{"compound": "Sc2TiGaO", "space_group": "P4/mmm", "method": "HSE06", "ΔHf [eV atom⁻¹]": -1.47}
{"compound": "CuAlI4", "space_group": "I-4", "method": "PET-OMat-S+D3(BJ) (machine-learned potential)", "ΔHf [eV atom⁻¹]": -0.76}